[HSE06 on r2SCAN+rVV10 geometries] a 4-layer stack of H-MoTe2 in AbA BcB CaC BcB stacking, sites lettered from the bottom, anions in capitals (remark: not checked against measurements): valence band maximum relative to the vacuum above (at Γ) = -5.134 eV, share of the valence band maximum on layer 1 from the bottom = 4 %, share of the valence band maximum on layer 2 from the bottom = 32 %, share of the valence band maximum on layer 3 from the bottom = 50 %, share of the valence band maximum on layer 4 from the bottom = 13 %, conduction band minimum relative to the vacuum above (at 0.60 of the way from Γ to K) = -3.775 eV
[rev-vdW-DF2] multilayer WSe2 (layers: 5, stacking: AbA CaC AcA CbC BcB), stacking sequence read from the bottom up, capital letters denote anions (remark: not checked against measurements): valence band maximum relative to the vacuum above = -5.120 eV, conduction band minimum relative to the vacuum above = -4.080 eV
[LDA] a 4-layer stack of MoS2 in AbA BcB AbA BaB stacking, sites lettered from the bottom, anions in capitals (remark: not checked against measurements): valence band maximum relative to the vacuum above = -5.402 eV, conduction band minimum relative to the vacuum above = -4.562 eV
[rev-vdW-DF2 with spin-orbit coupling] 5-layer stack of BN in Ab Ba Ab Ba Ab stacking, stacking sequence read from the bottom up, capital letters denote anions (remark: not checked against measurements): valence band maximum relative to the vacuum above (at 0.93 of the way from Γ to K) = -6.027 eV, share of the valence band maximum on layer 1 from the bottom = 14 %, share of the valence band maximum on layer 2 from the bottom = 24 %, share of the valence band maximum on layer 3 from the bottom = 26 %, share of the valence band maximum on layer 4 from the bottom = 24 %, share of the valence band maximum on layer 5 from the bottom = 14 %